Calculated properties

PBEsol (partly with r²SCAN force constants) + Boltzmann transport (3- and 4-phonon and isotope scattering) run on zinc-blende GaAs, relaxation time approximation (RTA), T = 300 K finished: phonon mean free path (below which 10% of the heat is carried) = 20 nm, phonon mean free path (below which 50% of the heat is carried) = 230 nm, phonon mean free path (below which 90% of the heat is carried) = 2100 nm